{"formula": "Mg- and Ta-codoped o-ZrO2 (Pca2₁), Mg at 3.12% and Ta at 6.25% of the cation sublattice", "case": "stress-free, one quasi-random Zr29Ta2MgO64 cell", "xc": "r²SCAN+rVV10", "average polar anion displacement relative to the fluorite structure [Å]": 0.283}
{"formula": "polar Pca2₁ phase of ZrO2 with 6.25 cat.% Sr and compensating vacancies on 3.12% of O sites", "case": "(001) film at 0% biaxial strain, one quasi-random Zr30Sr2O62 cell", "xc": "r²SCAN+rVV10", "average polar anion displacement relative to the fluorite structure [Å]": 0.275}
{"formula": "polar orthorhombic (Pca21) ZrO2 with Sc on 3.12% of the cation sites and V on 3.12% of the cation sites", "case": "stress-free, one quasi-random Zr30ScVO64 cell", "xc": "r²SCAN+rVV10", "average polar anion displacement relative to the fluorite structure [Å]": 0.264}